First-principles data

At the r²SCAN level, Pd7B3 [P63mc] (remark: metallic, and in good metals electrons carry most of the heat) shows a ratio of bulk to shear moduli (K/G) of 3.36, a P-wave velocity V_P of 5.01 km s⁻¹, a transverse speed of sound of 2.31 km s⁻¹, an average sound velocity of 2.61 km s⁻¹, a Debye temperature of 336 K and a minimal lattice thermal conductivity (k_min) of 1.0 W/m-K.

At the r²SCAN level, ScNiIrSi3 [I4/mmm] shows a Si 3p PDOS per atom integrated over occupied states of 2.9 and a normalized first moment of the occupied Si 3p projected density of states about E_F of -4.14 eV.